DFT results

SrLaPd₂As₂ (space group P3̄m1, No. 164); PET-OMat-S (machine-learned potential); K0 72 GPa
ordered Ge₀.₂₅Si₀.₇₅ (space group R3̄, No. 148), -0.5% biaxial strain in the (0001) plane; GFN1-xTB (tight binding); density of states N(E) averaged over approximately EF ± 0.2 eV 0.145 states/eV per atom; strain energy Es 0.459 meV per atom; avg. in-plane stress (+ = tension) -0.668 GPa
HfVSe₂Te₂ (space group P6̄m2, No. 187); BEEF-vdW; elastic modulus C44 3.82 GPa; maximum local spin moment 1.262 Bohr magnetons
Ga₂Se₂S (space group Cm, No. 8), -1.5% biaxial strain in the (100) plane; r²SCAN+D3(BJ); maximum distance from S to its first-shell neighbors 2.573 Å; strain component in the direction normal to (100) 1.030 %